tetragonal copper chromite in I4₁/amd, No. 141, gap: HSE06, wavelength: 233, period: 94, width: 28, height: 141 by r²SCAN+U with the gap of HSE06, with independent particles → film's refractive index n at 233 nm 2.45, film's extinction coefficient k at 233 nm 0.40